{"compound": "trinickel boride (Ni3B)", "space_group": "I-4", "method": "r2SCAN", "spectral reflectance R(λ) at 450 nm [%]": 50, "spectral reflectance R(λ) at 550 nm [%]": 58, "spectral reflectance R(λ) at 633 nm [%]": 63, "spectral reflectance R(λ) at 650 nm [%]": 64}
{"compound": "AgPbInF6", "space_group": "P42nm", "method": "r2SCAN+SOC", "valence-band spin splitting Δv [meV]": 11, "spin-splitting energy ΔE (CB) [meV]": 9, "conduction-band spin-splitting constant α [eV Å]": 0.19}